4H-SiC, boron incorporated on the silicon sublattice complexed with a carbon self-interstitial, 4H polytype, charge 0, Cs symmetry, local vibrational mode: the highest of 5, shared by the defect's B and C by r2SCAN meta-GGA → change in harmonic wavenumber when the defect's carbon-12 atom is replaced by carbon-13 -27.6 cm⁻¹, harmonic vibrational frequency shift on substituting ¹⁰B for the defect's ¹¹B 32.4 cm⁻¹
HfO2 [Pca21], silicon incorporated on the hafnium sublattice complexed with silicon incorporated on the hafnium sublattice, charge 0, C1 symmetry, local vibrational mode: the 2nd highest of 2 found about its light atoms, mostly of atoms other than the defect's Si and Si by r2SCAN meta-GGA (remark: its lab check passed, but had no case like this; less sure, as it changed much in a smaller cell; may lie within the host's longitudinal optical band) → harmonic isotope shift for ²⁸Si → ³⁰Si at both Si atoms of the defect -0.6 cm⁻¹
diamond cubic Si [Fd-3m], substitutional sulfur complexed with oxygen at an interstitial site, charge +1, C1 symmetry, local vibrational mode: the 2nd highest of 2, mainly a stretch of Si-O by r2SCAN meta-GGA → isotopic shift in harmonic frequency when the defect's ¹⁶O is replaced by ¹⁸O -3.9 cm⁻¹